bare non-crystalline InGaZnO4, surface Zn atom (bonded to 4 O; 1.6 Å below the adsorbate-free surface's top heavy atom) beside intact adsorbed SiH(NMe2)3, coverage 0.86 per nm²
functional: r²SCAN+rVV10
remark: one small patch, and a learned potential made the glass; at best metastable, as a reacted form is lower; a bond of the surface opens
smallest bonded Zn–O distance: 1.94 angstrom
d_max(Zn–O): 2.06 angstrom